DFT results

MoNbCN (space group Pmm2) by GGA-PBEsol => density of states within about 0.2 eV of the Fermi energy 0.150 states/eV per atom
PtSSe (space group C2/m), -2.4% biaxial (001) strain at constant perpendicular cell length by DFT-LDA (remark: doubtful) => density of states within about 0.2 eV of the Fermi energy 0.197 states/eV per atom
Pd2GaSb (space group Pmn2_1) by vdW-DF-cx => density of states within about 0.2 eV of the Fermi energy 0.290 states/eV per atom
L12-ordered CuAu3 by GGA-PBE (remark: doubtful) => density of states within about 0.2 eV of the Fermi energy 0.267 states/eV per atom, mean carrier speed at the Fermi energy 9.017 10⁵ m/s
NaS (space group P6_3/mmc) by GGA-PBE => density of states within about 0.2 eV of the Fermi energy 2.030 states/eV per atom, mean carrier speed at the Fermi energy 1.219 10⁵ m/s, ΔE relative to P-62m 598.7 meV atom⁻¹
CuO (space group P4_2/mmc), +2.4% axial strain in the [001] direction by GGA-PBEsol => density of states within about 0.2 eV of the Fermi energy 0.566 states/eV per atom, mean carrier speed at the Fermi energy 2.941 10⁵ m/s
Fe2Pt3Ni3 (space group Pmm2), biaxially strained by +2.4% in the (001) plane by GGA-PBE => density of states within about 0.2 eV of the Fermi energy 0.820 states/eV per atom, DOS spin polarization near EF -55.62 %, largest atomic spin magnetic moment 3.068 Bohr magnetons, ΔE vs. the undeformed cell 14.62 meV atom⁻¹, average in-plane stress (tensile positive) 7.642 GPa
KCd4La (space group F-43m) by AM05 => density of states within about 0.2 eV of the Fermi energy 0.738 states/eV per atom
D022 ZrAl3 (space group I4/mmm) by GGA-PBE => density of states within about 0.2 eV of the Fermi energy 0.346 states/eV per atom
dhcp Au, +0.75% axial strain in the [0001] direction by TPSS (remark: doubtful: the k-mesh, or the interpolation on it, may be too coarse) => density of states within about 0.2 eV of the Fermi energy 0.290 states/eV per atom
Li2InSn (space group Fm-3m), at 6 GPa by DFT-LDA => density of states within about 0.2 eV of the Fermi energy 0.248 states/eV per atom
ScZr2C3 (space group I4/mmm), biaxially strained by +4.5% in the (110) plane by BLYP => density of states within about 0.2 eV of the Fermi energy 0.370 states/eV per atom, ΔE vs. the undeformed cell 57.45 meV atom⁻¹, average in-plane stress (tensile positive) 13.73 GPa